Simulation summary

FeCo3 (P6_3/mmc) was studied in DFT-HSE06, where its calculated energy band gap equals 0.0 eV. In the lab, unstrained Bi2Te2Se (R-3m) shows a band gap of 0.3 eV. kawazulite (Bi2Te2Se) (-1.5% uniaxial strain along [1-100]) was studied in rVV10 (remark: doubtful: the gap is so narrow that the bands may be crossed or inverted), where its calculated energy band gap equals 0.1 eV. When FeSe2 (Pnnm) is measured, the band gap is 1.0 eV (orthorhombic). Within DFT-HSE06, marcasite-type FeSe2 (Pnnm) is found to have a calculated energy band gap of 1.6 eV. Experiment gives MgTiO3 (geikielite, R-3) a band gap of 3.7 eV. Within DFT-HSE06, LiNbO3-type MgTiO3 (R3c) is found to have a calculated energy band gap of 5.2 eV.